1. orthorhombic Ca2PdSi3 (Fmmm): DFT-r2SCAN mean Ca Bader volume 13.9 Å³, mean Pd Bader volume 26.3 Å³, mean Si Bader volume 23.5 Å³
2. monoclinic KBCF6 (P21/c): DFT-r2SCAN electron occupation of the 3p subshell per potassium atom 6.0, barycentre of the filled part of the K 3p band referenced to the valence band edge Ev -10.32 eV, electron occupation of the 2p subshell per boron atom 1.1, barycentre of the filled part of the B 2p band referenced to the valence band edge Ev -4.95 eV, electron occupation of the 2p subshell per carbon atom 1.7, barycentre of the filled part of the C 2p band referenced to the valence band edge Ev -6.11 eV
3. BaCa(SO4)2 (P-3m1): DFT-r2SCAN pressure coefficient of the band gap dE_g/dP 30.1 meV/GPa, calculated bandgap volume deformation potential αV -1.72 eV, calculated slope of the minimum direct gap vs. ln(V/V0) -1.72 eV, bulk modulus B 57.4 GPa
4. hexagonal MgIrB (P6222): DFT-r2SCAN DOS(EF) (with SOC) 0.25 per eV per atom, E_coh (SOC) 5.25 eV per atom
5. hexagonal Ca3Mg2Au3 (P63/mcm): DFT-r2SCAN electronic density of states at the Fermi level N(EF) 0.56 per eV per atom
6. Magnéli phase V5O9 (P-1): r²SCAN+U saturation magnetic polarisation Js 0.58 T, spin polarization P at the Fermi energy 100 %
7. Ba4CeZr3O12 (Im-3m): DFT-HSE06 calculated E_gap 4.3 eV
8. RbTlPuF6 (P-31c): r²SCAN+U net spin moment 0.4 μB/atom
9. tetragonal Pd2PtGa (P4/mbm): DFT-r2SCAN ρλ product along the least favorable axis 11.8 ×10⁻¹⁶ Ω m²
10. BiCl3 (Pnma): r²SCAN shifted to the HSE06 gap + SOC a-axis refractive index at 589 nm 2.37, index of refraction along b at a wavelength of 589 nm 2.42, refractive index along the c axis at 589 nm 2.32
11. orthorhombic Mg2In (Immm): DFT-r2SCAN imaginary part of the interband dielectric function at 0.5 eV 55, imaginary part of the interband dielectric function at 0.75 eV 40, imaginary part of the interband dielectric function at 1 eV 60, imaginary part of the interband dielectric function at 1.25 eV 33, imaginary part of the interband dielectric function at 1.5 eV 38, imaginary part of the interband dielectric function at 2 eV 24
12. orthorhombic Sc2InAl (Cmmm): DFT-r2SCAN largest local spin moment inside an integration sphere 0.34 μB, energy by which the best altermagnetic configuration is favored over the best non-altermagnetic one -35 meV per magnetic atom